Q: What does EAM (force field) give for body-centered cubic Ni (remark: doubtful: the cell is unstable against strain in DFT)?
A: The elastic stiffness coefficient c11 is 45.86 GPa, the elastic stiffness coefficient c12 is 114.0 GPa and the elastic stiffness coefficient c44 is 91.97 GPa.

Q: What does r2SCAN give for Zr2CoPtCu2Al2 [P-4m2, no. 115] (remark: doubtful: the cell is unstable against strain in DFT)?
A: The elastic stiffness coefficient c11 is 191.6 GPa, the elastic stiffness coefficient c12 is 149.9 GPa, the elastic stiffness coefficient c13 is 144.5 GPa, the elastic stiffness coefficient c33 is 203.9 GPa and the elastic stiffness coefficient c44 is -60.20 GPa.

Task: estimate the SevenNet-l3i5 (machine-learned potential) result for K2RuCl6 [P-3m1, no. 164] (remark: doubtful: it relaxed to a cell whose proportions differ from the given one's by over 8%).
Answer: elastic stiffness coefficient c11 24.24 GPa, elastic stiffness coefficient c12 10.36 GPa, elastic stiffness coefficient c13 3.34 GPa, elastic stiffness coefficient c33 8.43 GPa and elastic stiffness coefficient c44 -0.44 GPa

Task: estimate the SevenNet-l3i5 (machine-learned potential) result for WAu4 [I4/mmm, no. 139] (remark: doubtful: it relaxed to a cell whose proportions differ from the given one's by over 8%).
Answer: elastic stiffness coefficient c11 257.8 GPa, elastic stiffness coefficient c12 126.3 GPa, elastic stiffness coefficient c13 117.6 GPa, elastic stiffness coefficient c33 136.9 GPa and elastic stiffness coefficient c44 -3.02 GPa

Q: What does PBEsol give for BaZn2Bi2 [P-3m1, no. 164] (remark: doubtful: the cell is unstable against strain in DFT)?
A: The elastic stiffness coefficient c11 is 69.90 GPa, the elastic stiffness coefficient c12 is 25.50 GPa, the elastic stiffness coefficient c13 is 26.48 GPa, the elastic stiffness coefficient c33 is 62.05 GPa and the elastic stiffness coefficient c44 is -18.64 GPa.

Task: estimate the PET-MAD-S 1.6+D3(BJ) (machine-learned potential) result for CFN [P4/nmm, no. 129].
Answer: elastic stiffness coefficient c11 11.04 GPa, elastic stiffness coefficient c12 7.53 GPa, elastic stiffness coefficient c13 -1.10 GPa, elastic stiffness coefficient c33 24.14 GPa and elastic stiffness coefficient c44 -0.66 GPa

Task: estimate the PBEsol result for Pd3Sn [Fm-3m] (remark: doubtful: the cell is unstable against strain in DFT).
Answer: elastic stiffness coefficient c11 165.8 GPa, elastic stiffness coefficient c12 186.4 GPa and elastic stiffness coefficient c44 88.80 GPa

Task: estimate the HISS+SOC result for Pb2Lu2O5 [P4/mmm, no. 123] (remark: doubtful: the cell is unstable against strain in DFT).
Answer: elastic stiffness coefficient c11 111.1 GPa, elastic stiffness coefficient c12 222.5 GPa, elastic stiffness coefficient c13 73.91 GPa, elastic stiffness coefficient c33 142.5 GPa and elastic stiffness coefficient c44 24.18 GPa